Relaxed structures from a DFT study of O on Si's site at the extrinsic stacking fault on (111) in Si (Fd-3m)

They can include metastable forms, forms that only their symmetry keeps from distorting, and reference structures, such as a clean host or a free molecule. Many lattices were held, and may come from another functional. Learned potentials proposed many of the starting structures, and made any amorphous part.

A periodic cell with the fault and a point defect at one site (1 O and 239 Si atoms), relaxed in r2SCAN:
240
Lattice="11.54 -6.6626 0 0 13.3252 0 0 0 31.4439" pbc="T T T"
Si 5.771 -3.302 2.348
Si 9.622 -3.308 2.345
Si 0.005 0.025 2.346
Si 3.848 0.024 2.343
Si 7.69 0.025 2.346
Si 11.538 0.028 2.336
Si 1.926 3.357 2.343
Si 5.77 3.357 2.343
Si 9.614 3.355 2.345
Si 7.698 6.691 2.337
Si 1.924 10.023 2.348
Si 3.848 6.703 2.351
Si 7.697 -4.414 3.127
Si 1.928 -1.083 3.14
Si 5.768 -1.083 3.141
Si 9.616 -1.083 3.125
Si 0.007 2.246 3.136
Si 3.848 2.245 3.129
Si 7.689 2.246 3.136
Si 1.922 5.585 3.118
Si 5.773 5.584 3.118
Si 9.619 5.58 3.126
Si -0.001 8.911 3.128
Si 3.848 8.928 3.152
Si 7.697 -4.403 5.483
Si 1.928 -1.069 5.502
Si 5.766 -1.069 5.502
Si 9.615 -1.072 5.481
Si 0.01 2.255 5.495
Si 3.846 2.257 5.485
Si 7.683 2.256 5.495
Si 11.537 2.26 5.484
Si 1.921 5.599 5.469
Si 5.773 5.599 5.47
Si 9.619 5.59 5.482
Si 3.847 8.954 5.519
Si 3.847 4.49 6.234
Si 9.621 -5.515 6.271
Si 7.695 -2.183 6.273
Si 3.847 -2.144 6.346
Si 1.934 1.147 6.296
Si 5.759 1.148 6.296
Si 9.613 1.148 6.27
Si 0.003 4.484 6.26
Si 7.691 4.484 6.261
Si 1.923 7.819 6.266
Si 5.771 7.819 6.266
Si -0.001 11.142 6.273
Si 9.625 -5.508 8.626
Si 7.695 -2.178 8.629
Si 11.538 -2.161 8.614
Si 9.605 1.155 8.625
Si 3.845 4.504 8.574
Si 7.691 4.501 8.615
Si 11.536 4.484 8.63
Si 1.925 7.831 8.619
Si 5.766 7.832 8.619
Si 3.845 -2.09 8.737
Si 1.937 1.166 8.66
Si 5.753 1.166 8.661
Si 5.767 -3.275 9.42
Si 9.628 -3.286 9.406
Si 0.008 0.041 9.416
Si 7.683 0.041 9.416
Si 11.539 0.055 9.4
Si 1.936 3.402 9.385
Si 5.755 3.401 9.386
Si 9.602 3.376 9.407
Si 3.846 6.714 9.392
Si 7.692 6.717 9.402
Si 1.924 10.049 9.421
Si 3.845 0.156 9.622
Si 11.533 0.03 11.748
Si 2.093 3.432 11.709
Si 5.592 3.429 11.711
Si 3.846 6.736 11.743
Si 7.695 6.694 11.75
Si 5.792 -3.309 11.767
Si 9.684 -3.303 11.756
Si 0.011 0.031 11.768
Si 7.679 0.032 11.767
Si 9.544 3.36 11.756
Si 1.899 10.01 11.767
Si 3.841 0.082 12.074
Si 7.734 -4.419 12.547
Si 9.619 -1.083 12.545
Si 11.493 2.239 12.547
Si 0.137 2.264 12.518
Si 7.551 2.264 12.518
Si 1.942 5.607 12.528
Si 5.748 5.604 12.527
Si 9.609 5.581 12.545
Si 5.793 -1.116 12.594
Si 3.845 8.928 12.552
Si 1.894 12.203 12.593
O 3.828 1.394 13.141
Si 3.841 1.939 14.742
Si 9.615 -1.148 14.915
Si 0.006 2.184 14.886
Si 7.684 2.184 14.885
Si 11.529 2.165 14.915
Si 1.935 5.499 14.891
Si 5.755 5.498 14.891
Si 9.616 5.515 14.916
Si 3.845 8.847 14.922
Si 7.701 8.829 14.915
Si 5.792 -1.182 14.959
Si 1.899 12.142 14.958
Si 1.985 3.233 15.58
Si 5.703 3.231 15.577
Si 9.621 -3.376 15.689
Si 7.699 -0.031 15.708
Si 9.609 3.287 15.689
Si 0.008 6.603 15.695
Si 3.845 6.618 15.693
Si 7.682 6.603 15.695
Si 11.532 6.631 15.708
Si 1.907 9.926 15.719
Si 5.782 9.927 15.719
Si 3.845 -0.138 15.785
Si 9.623 -3.377 18.042
Si 1.961 3.264 17.971
Si 5.731 3.263 17.969
Si 9.61 3.286 18.041
Si 0.005 6.611 18.045
Si 3.846 6.621 18.045
Si 7.688 6.612 18.045
Si 3.846 -0.071 18.111
Si 7.698 -0.035 18.056
Si 11.535 6.627 18.056
Si 1.915 9.942 18.067
Si 5.777 9.942 18.067
Si 7.702 -2.26 18.837
Si 1.923 1.07 18.838
Si 5.769 1.07 18.838
Si 9.624 1.067 18.839
Si 0.029 4.378 18.797
Si 3.846 4.393 18.813
Si 7.663 4.378 18.796
Si 11.531 4.403 18.837
Si 1.922 7.722 18.845
Si 5.771 7.723 18.845
Si 9.608 7.729 18.839
Si 3.846 11.035 18.868
Si 7.697 -2.251 21.212
Si 1.922 1.083 21.213
Si 5.772 1.083 21.213
Si 9.623 1.078 21.212
Si 0.013 4.401 21.184
Si 3.847 4.405 21.194
Si 7.681 4.401 21.184
Si 11.536 4.412 21.212
Si 1.924 7.738 21.217
Si 5.77 7.739 21.217
Si 9.612 7.741 21.212
Si 3.847 11.064 21.234
Si 9.625 -3.359 21.992
Si 3.848 -0.03 22.001
Si 7.697 -0.028 22
Si 1.928 3.303 22
Si 5.767 3.303 22
Si 9.61 3.303 21.992
Si 0.003 6.622 21.994
Si 3.847 6.626 21.999
Si 7.692 6.622 21.994
Si 11.538 6.635 22.001
Si 1.917 9.961 22.008
Si 5.777 9.961 22.009
Si 9.622 -3.348 24.35
Si 9.614 3.315 24.35
Si 3.848 -0.017 24.357
Si 7.695 -0.018 24.356
Si 1.926 3.315 24.356
Si 5.77 3.315 24.355
Si 0.001 6.639 24.352
Si 3.847 6.641 24.355
Si 7.694 6.639 24.351
Si 1.921 9.975 24.361
Si 5.774 9.974 24.361
Si 0.001 13.308 24.356
Si 5.772 -1.127 25.143
Si 9.617 -1.128 25.142
Si 0.003 2.206 25.141
Si 3.848 2.206 25.144
Si 7.693 2.205 25.14
Si 11.536 2.201 25.138
Si 1.924 5.536 25.145
Si 5.771 5.536 25.144
Si 9.618 5.535 25.142
Si 3.847 8.865 25.14
Si 7.699 8.864 25.138
Si 1.924 12.199 25.143
Si 5.772 -1.114 27.5
Si 9.618 -1.115 27.499
Si 0.003 2.218 27.498
Si 3.849 2.219 27.502
Si 7.694 2.218 27.498
Si 11.538 2.216 27.497
Si 1.925 5.549 27.501
Si 5.772 5.549 27.501
Si 9.619 5.548 27.499
Si 3.848 8.879 27.497
Si 7.697 8.878 27.497
Si 1.925 12.211 27.5
Si 9.621 -5.554 28.286
Si 7.695 -2.224 28.286
Si 1.926 1.109 28.286
Si 5.772 1.109 28.286
Si 9.616 1.108 28.286
Si 0.002 4.44 28.286
Si 3.848 4.442 28.291
Si 7.695 4.44 28.286
Si 1.924 7.773 28.285
Si 5.772 7.773 28.285
Si 0.001 11.101 28.287
Si 3.848 11.102 28.285
Si 9.621 -5.541 30.642
Si 3.848 -2.21 30.643
Si 7.695 -2.211 30.645
Si 1.926 1.122 30.643
Si 5.771 1.122 30.643
Si 9.615 1.122 30.642
Si 0.002 4.453 30.643
Si 3.848 4.458 30.649
Si 7.694 4.453 30.643
Si 1.924 7.787 30.642
Si 5.772 7.787 30.643
Si 0.001 11.115 30.645
Si 5.771 -3.317 31.433
Si 9.621 -3.319 31.431
Si 0.004 0.012 31.432
Si 3.848 0.012 31.43
Si 7.693 0.012 31.432
Si 1.925 3.345 31.431
Si 5.771 3.344 31.43
Si 9.616 3.344 31.432
Si -0.001 6.677 31.425
Si 3.848 6.684 31.435
Si 7.697 6.677 31.425
Si 1.925 10.008 31.433

A periodic cell with the fault and a point defect at one site (1 O and 239 Si atoms), relaxed in r2SCAN:
240
Lattice="11.54 -6.6626 0 0 13.3252 0 0 0 31.4439" pbc="T T T"
Si 9.593 -3.341 2.338
Si 3.828 -0.012 2.344
Si 7.674 -0.008 2.349
Si 11.525 -0.015 2.348
Si 1.905 3.318 2.344
Si 5.754 3.321 2.346
Si 9.597 3.318 2.349
Si 3.832 6.647 2.348
Si 7.673 6.65 2.349
Si 1.905 9.976 2.337
Si 5.751 9.986 2.348
Si 11.511 6.644 2.351
Si 11.513 -4.454 3.117
Si 5.75 -1.117 3.139
Si 9.596 -1.122 3.129
Si 3.83 2.209 3.129
Si 7.674 2.211 3.141
Si 11.521 2.206 3.131
Si 1.909 5.536 3.138
Si 5.753 5.538 3.141
Si 3.828 8.869 3.129
Si 7.672 8.873 3.131
Si 1.901 12.195 3.117
Si 9.585 5.532 3.152
Si 11.499 -4.46 5.468
Si 5.74 -1.117 5.498
Si 9.588 -1.126 5.485
Si 3.82 2.204 5.485
Si 7.664 2.206 5.502
Si 11.513 2.199 5.487
Si 1.904 5.528 5.498
Si 5.743 5.532 5.502
Si 9.567 5.522 5.518
Si 3.82 8.864 5.485
Si 7.662 8.87 5.488
Si 1.888 12.186 5.468
Si 1.881 1.085 6.223
Si 7.663 -2.234 6.274
Si 11.509 -2.242 6.263
Si 5.74 1.106 6.294
Si 9.59 1.092 6.279
Si 3.829 4.416 6.294
Si 7.638 4.408 6.338
Si 11.506 4.418 6.271
Si 1.898 7.751 6.274
Si 5.742 7.758 6.279
Si 9.581 7.753 6.271
Si 3.814 11.086 6.263
Si 7.654 -2.23 8.63
Si 11.492 -2.244 8.616
Si 1.87 1.079 8.559
Si 9.587 1.088 8.637
Si 11.497 4.416 8.625
Si 1.896 7.742 8.629
Si 9.573 7.748 8.626
Si 5.736 7.758 8.638
Si 3.803 11.073 8.616
Si 5.725 1.105 8.659
Si 3.82 4.404 8.659
Si 7.604 4.39 8.725
Si 9.573 -3.352 9.406
Si 3.786 -0.022 9.358
Si 7.657 -0.009 9.421
Si 11.515 -0.032 9.415
Si 1.874 3.289 9.358
Si 9.575 3.305 9.428
Si 3.821 6.635 9.421
Si 7.651 6.639 9.429
Si 11.499 6.639 9.397
Si 1.884 9.965 9.406
Si 5.73 9.987 9.415
Si 5.664 3.27 9.608
Si 3.581 0.18 11.682
Si 1.947 3.011 11.682
Si 9.579 -3.335 11.755
Si 5.69 -3.237 11.765
Si 7.656 0.009 11.773
Si 9.608 3.292 11.777
Si 0.042 6.546 11.765
Si 3.836 6.626 11.773
Si 11.466 6.62 11.752
Si 7.655 6.675 11.777
Si 1.901 9.963 11.755
O 3.07 1.772 11.948
Si 5.683 3.282 12.05
Si 11.476 -4.492 12.54
Si 7.634 -4.395 12.549
Si 9.593 -1.121 12.548
Si 5.627 -0.939 12.524
Si 2 5.343 12.524
Si 0.01 8.809 12.549
Si 3.826 8.869 12.549
Si 1.848 12.184 12.54
Si 7.69 2.21 12.604
Si 9.569 5.525 12.556
Si 5.759 5.555 12.604
Si 4.072 2.351 14.732
Si 7.744 -4.397 14.917
Si 1.97 -1.061 14.904
Si 5.796 -1.072 14.889
Si 9.654 -1.085 14.919
Si 0.066 2.238 14.904
Si 1.969 5.556 14.889
Si 9.652 5.574 14.926
Si 0.063 8.905 14.917
Si 3.886 8.904 14.919
Si 7.774 2.241 14.964
Si 5.827 5.613 14.964
Si 3.909 0.115 15.603
Si 2.054 3.328 15.603
Si 5.811 -3.295 15.69
Si 9.683 -3.303 15.701
Si 0.041 0.024 15.702
Si 7.727 0.014 15.712
Si 5.875 3.393 15.747
Si 9.69 3.355 15.721
Si 0.052 6.681 15.69
Si 3.875 6.686 15.712
Si 7.75 6.716 15.721
Si 1.98 10.037 15.701
Si 5.808 -3.3 18.043
Si 3.886 0.064 17.99
Si 1.998 3.334 17.99
Si 0.045 6.681 18.043
Si 9.664 -3.308 18.051
Si 0.037 0.022 18.054
Si 7.729 0.015 18.059
Si 5.827 3.365 18.088
Si 9.668 3.352 18.068
Si 3.877 6.686 18.059
Si 7.737 6.698 18.068
Si 1.966 10.024 18.051
Si 3.888 -2.168 18.806
Si 7.735 -2.203 18.843
Si 1.965 1.135 18.825
Si 5.807 1.135 18.838
Si 9.657 1.124 18.838
Si 0.066 4.452 18.806
Si 3.886 4.462 18.838
Si 1.959 7.801 18.843
Si 5.801 7.802 18.839
Si 9.661 -5.524 18.85
Si 7.75 4.475 18.857
Si 0.046 11.129 18.85
Si 9.648 -5.533 21.222
Si 3.877 -2.191 21.192
Si 7.724 -2.207 21.216
Si 1.955 1.129 21.204
Si 5.797 1.127 21.214
Si 9.647 1.123 21.214
Si 0.041 4.454 21.192
Si 3.874 4.457 21.214
Si 7.728 4.462 21.228
Si 1.951 7.794 21.216
Si 5.796 7.793 21.214
Si 0.032 11.123 21.222
Si 5.794 -3.31 21.997
Si 9.653 -3.311 21.999
Si 0.032 0.019 22.005
Si 3.873 0.019 22.003
Si 7.72 0.015 22.002
Si 1.953 3.345 22.003
Si 5.799 3.348 22.004
Si 9.649 3.344 22.008
Si 0.03 6.673 21.997
Si 3.873 6.679 22.002
Si 7.72 6.684 22.009
Si 1.959 10.016 21.999
Si 5.785 -3.319 24.354
Si 9.638 -3.318 24.356
Si 0.02 0.011 24.36
Si 3.862 0.011 24.358
Si 7.71 0.01 24.357
Si 1.94 3.339 24.358
Si 5.787 3.341 24.36
Si 9.636 3.339 24.361
Si 0.018 6.669 24.354
Si 3.864 6.672 24.358
Si 7.71 6.675 24.362
Si 1.945 10.006 24.356
Si 7.71 -4.428 25.141
Si 1.94 -1.101 25.147
Si 5.785 -1.1 25.143
Si 9.633 -1.1 25.144
Si 0.016 2.23 25.147
Si 3.862 2.23 25.146
Si 7.71 2.229 25.145
Si 1.94 5.559 25.143
Si 5.786 5.562 25.145
Si 9.634 5.562 25.143
Si 0.02 8.89 25.14
Si 3.864 8.892 25.145
Si 7.698 -4.436 27.499
Si 1.928 -1.109 27.503
Si 5.774 -1.107 27.5
Si 9.622 -1.107 27.502
Si 0.005 2.223 27.503
Si 3.851 2.222 27.504
Si 7.699 2.223 27.503
Si 1.929 5.553 27.5
Si 5.775 5.555 27.503
Si 9.622 5.555 27.5
Si 0.008 8.884 27.499
Si 3.853 8.885 27.502
Si 9.619 -5.55 28.287
Si 3.851 -2.22 28.288
Si 7.696 -2.217 28.287
Si 1.925 1.111 28.292
Si 5.774 1.112 28.289
Si 9.622 1.112 28.289
Si 0.004 4.444 28.288
Si 3.851 4.443 28.288
Si 7.698 4.444 28.288
Si 1.929 7.772 28.287
Si 5.775 7.775 28.289
Si 0.003 11.104 28.287
Si 7.684 -2.223 30.644
Si 11.533 -2.227 30.645
Si 5.763 1.106 30.646
Si 9.611 1.105 30.648
Si 3.841 4.436 30.645
Si 7.687 4.437 30.645
Si 11.532 4.434 30.644
Si 1.918 7.764 30.644
Si 5.764 7.769 30.648
Si 9.607 7.768 30.644
Si 3.839 11.099 30.645
Si 1.913 1.103 30.65
Si 9.605 -3.335 31.427
Si 3.839 -0.006 31.432
Si 7.685 -0.003 31.434
Si 11.534 -0.008 31.434
Si 1.915 3.325 31.432
Si 5.764 3.326 31.433
Si 9.608 3.325 31.435
Si 3.841 6.655 31.434
Si 7.685 6.656 31.435
Si 11.525 6.653 31.435
Si 1.915 9.984 31.427
Si 5.762 9.99 31.434

A periodic cell with the fault and a point defect at one site (1 O and 239 Si atoms), relaxed in r2SCAN:
240
Lattice="11.54 -6.6626 0 0 13.3252 0 0 0 31.4439" pbc="T T T"
Si 5.767 -3.33 2.333
Si 9.615 -3.33 2.334
Si 0 0 2.333
Si 3.849 0 2.335
Si 7.693 -0.001 2.338
Si 1.925 3.333 2.334
Si 5.773 3.332 2.333
Si 9.616 3.328 2.335
Si 0 6.659 2.333
Si 3.847 6.662 2.338
Si 7.691 6.663 2.334
Si 1.924 9.991 2.335
Si 7.69 -4.44 3.116
Si 1.925 -1.112 3.113
Si 5.771 -1.111 3.125
Si 9.617 -1.11 3.125
Si 0 2.223 3.113
Si 3.851 2.223 3.116
Si 7.693 2.22 3.125
Si 1.924 5.553 3.125
Si 5.769 5.551 3.125
Si 9.615 5.551 3.113
Si 0 8.879 3.116
Si 3.848 8.882 3.125
Si 7.689 -4.44 5.471
Si 1.924 -1.111 5.466
Si 5.771 -1.112 5.483
Si 9.617 -1.109 5.483
Si 0 2.222 5.466
Si 3.85 2.222 5.471
Si 7.691 2.22 5.483
Si 1.923 5.554 5.483
Si 5.768 5.55 5.483
Si 9.615 5.551 5.466
Si 0 8.879 5.471
Si 3.848 8.882 5.483
Si 9.616 -5.552 6.24
Si 1.923 1.11 6.24
Si 0 11.104 6.24
Si 3.844 -2.22 6.263
Si 7.696 -2.223 6.269
Si 5.766 1.109 6.269
Si 9.617 1.114 6.269
Si 0 4.439 6.262
Si 3.844 4.439 6.269
Si 7.695 4.443 6.262
Si 1.923 7.776 6.269
Si 5.773 7.771 6.269
Si 9.639 -5.566 8.59
Si 3.837 -2.216 8.619
Si 7.698 -2.226 8.629
Si 1.899 1.096 8.59
Si 5.762 1.108 8.629
Si 9.617 1.118 8.629
Si -0.001 4.431 8.619
Si 3.84 4.436 8.629
Si 7.702 4.447 8.619
Si 1.921 7.78 8.629
Si 5.776 7.77 8.629
Si -0.001 11.131 8.591
Si 11.539 -6.663 9.372
Si 9.622 -3.358 9.396
Si 5.763 -3.328 9.397
Si 3.82 0.009 9.397
Si 7.693 0 9.406
Si 1.917 3.304 9.397
Si 5.776 3.335 9.397
Si 9.637 3.349 9.397
Si -0.001 6.655 9.397
Si 3.846 6.662 9.406
Si 7.719 6.671 9.396
Si 1.903 10.012 9.397
Si 5.748 -3.32 11.747
Si 5.791 3.343 11.747
Si -0.001 6.638 11.747
Si 9.668 -3.46 11.751
Si 3.71 0.019 11.751
Si 7.693 0 11.758
Si 1.871 3.203 11.751
Si 9.701 3.44 11.751
Si 3.846 6.663 11.758
Si 7.83 6.681 11.751
Si 1.838 10.102 11.752
O 0.001 -0.002 12.386
Si 7.679 -4.434 12.537
Si 9.635 -1.187 12.531
Si 5.694 -1.09 12.531
Si 3.861 2.229 12.537
Si 7.75 2.275 12.531
Si 1.903 5.476 12.531
Si 5.845 5.574 12.531
Si 0 8.867 12.537
Si 3.79 8.938 12.531
Si 1.659 -0.958 12.561
Si 0 1.914 12.56
Si 9.882 5.705 12.56
Si 7.688 -4.439 14.909
Si 1.891 -1.092 14.92
Si 5.757 -1.107 14.903
Si 9.62 -1.124 14.903
Si 0 2.182 14.919
Si 3.852 2.223 14.91
Si 7.703 2.23 14.904
Si 1.919 5.538 14.903
Si 5.783 5.556 14.903
Si 9.649 5.571 14.919
Si 0 8.878 14.91
Si 3.837 8.893 14.904
Si 5.763 -3.328 15.694
Si 9.619 -3.342 15.693
Si 3.836 0.003 15.694
Si 7.693 -0.001 15.678
Si 1.921 3.32 15.693
Si 5.776 3.335 15.694
Si 9.624 3.338 15.694
Si 0 6.655 15.694
Si 3.846 6.662 15.678
Si 7.703 6.665 15.693
Si 1.915 10.001 15.694
Si 0 -0.001 15.788
Si 5.769 -3.331 18.046
Si 9.62 -3.337 18.048
Si 3.841 -0.001 18.049
Si 7.694 0 18.034
Si 1.92 3.326 18.048
Si 5.772 3.332 18.046
Si 9.62 3.336 18.048
Si 0 6.661 18.046
Si 3.847 6.662 18.034
Si 7.7 6.662 18.048
Si 1.921 9.999 18.049
Si 0.001 0 18.118
Si 3.846 -2.221 18.838
Si 7.695 -2.221 18.83
Si 5.77 1.108 18.83
Si 9.615 1.111 18.83
Si 0 4.441 18.838
Si 3.845 4.442 18.83
Si 7.694 4.442 18.838
Si 1.925 7.774 18.83
Si 5.77 7.771 18.829
Si 9.61 -5.548 18.86
Si 1.931 1.114 18.86
Si 0 11.095 18.86
Si 9.613 -5.55 21.228
Si 3.847 -2.221 21.213
Si 7.694 -2.221 21.207
Si 1.928 1.113 21.229
Si 5.771 1.109 21.207
Si 9.616 1.11 21.207
Si 0 4.441 21.213
Si 3.847 4.442 21.207
Si 7.694 4.442 21.213
Si 1.925 7.772 21.207
Si 5.77 7.772 21.207
Si 0 11.099 21.229
Si 5.771 -3.332 21.998
Si 9.616 -3.328 22.006
Si 0.001 0 22.007
Si 3.852 -0.001 22.006
Si 7.694 0 21.997
Si 1.925 3.335 22.006
Si 5.77 3.33 21.998
Si 9.614 3.328 22.006
Si 0.001 6.663 21.998
Si 3.847 6.662 21.997
Si 7.69 6.661 22.006
Si 1.927 9.99 22.006
Si 5.771 -3.333 24.353
Si 9.617 -3.329 24.358
Si 0.001 -0.001 24.36
Si 3.85 -0.002 24.359
Si 7.694 -0.001 24.353
Si 1.924 3.333 24.359
Si 5.77 3.33 24.353
Si 9.615 3.329 24.359
Si 0.001 6.663 24.353
Si 3.847 6.662 24.353
Si 7.691 6.661 24.359
Si 1.926 9.991 24.359
Si 7.694 -4.442 25.141
Si 1.925 -1.112 25.141
Si 5.773 -1.112 25.141
Si 9.617 -1.109 25.141
Si 0.001 2.222 25.141
Si 3.848 2.22 25.141
Si 7.692 2.219 25.141
Si 1.924 5.554 25.141
Si 5.769 5.551 25.141
Si 9.616 5.551 25.141
Si 0.001 8.883 25.141
Si 3.849 8.882 25.141
Si 7.693 -4.442 27.497
Si 1.924 -1.111 27.497
Si 5.771 -1.112 27.497
Si 9.617 -1.11 27.497
Si 0 2.22 27.497
Si 3.848 2.22 27.497
Si 7.693 2.22 27.497
Si 1.924 5.552 27.497
Si 5.77 5.551 27.497
Si 9.617 5.551 27.497
Si 0.001 8.882 27.497
Si 3.848 8.882 27.497
Si 9.617 -5.553 28.282
Si 3.847 -2.222 28.281
Si 7.694 -2.221 28.283
Si 1.924 1.11 28.282
Si 5.771 1.109 28.282
Si 9.617 1.11 28.283
Si 0.001 4.441 28.281
Si 3.847 4.441 28.282
Si 7.694 4.441 28.281
Si 1.924 7.772 28.282
Si 5.77 7.772 28.283
Si 0.001 11.103 28.282
Si 9.616 -5.552 30.638
Si 3.846 -2.221 30.636
Si 7.693 -2.221 30.638
Si 1.925 1.11 30.639
Si 5.771 1.11 30.638
Si 9.617 1.109 30.638
Si 0 4.44 30.636
Si 3.848 4.442 30.638
Si 7.695 4.441 30.636
Si 1.924 7.771 30.638
Si 5.769 7.773 30.638
Si 0 11.103 30.639
Si 5.769 -3.331 31.422
Si 9.616 -3.331 31.423
Si 0 -0.001 31.422
Si 3.849 0 31.423
Si 7.694 -0.001 31.425
Si 1.925 3.332 31.423
Si 5.772 3.332 31.422
Si 9.617 3.329 31.423
Si 0.001 6.66 31.422
Si 3.847 6.662 31.425
Si 7.692 6.662 31.423
Si 1.924 9.992 31.423
